Simulation summary

| Compound | Space group | System | Theory | Remark | Result |
|---|---|---|---|---|---|
| monoclinic ZnMnSr$_{2}$O$_{2}$Te$_{2}$ | Cm | - | HLE17 | - | total magnetic moment per atom 0.00 μB/atom |
| tetragonal TiGeO$_{4}$ | I$\bar{4}$m2 | +2% (001) biaxial strain, out-of-plane dimension fixed | M06 | - | theoretical band gap 4.46 eV |
| In3GaN4 | I-42m | +2% biaxial strain in the (001) plane | HSE06 | - | theoretical minimum direct band gap 0.829 eV |
| orthorhombic PdRb$_{2}$SSe | Imm2 | - | r²SCAN+D3(BJ)-ATM | doubtful | harmonic mean of the directional hole effective masses 1.196 m_e |
| orthorhombic InBNAs | Amm2 | - | r²SCAN+rVV10 | - | heat of formation -0.19 eV per atom |
| trigonal ordered CdS$_{0.25}$Se$_{0.25}$Te$_{0.5}$ | P3m1 | - | LDA | - | theoretical band gap 0.00 eV |
| trigonal MoNbSe$_{3}$Te | P3m1 | -3% (0001) biaxial strain, out-of-plane dimension fixed | rVV10 | without LO-TO splitting | ω$_{max}$(Γ) 300 cm^-1 |
| rhombohedral BSe | R$\bar{3}$m | under 1 GPa pressure | r²SCAN+rVV10 | - | theoretical band gap 1.89 eV |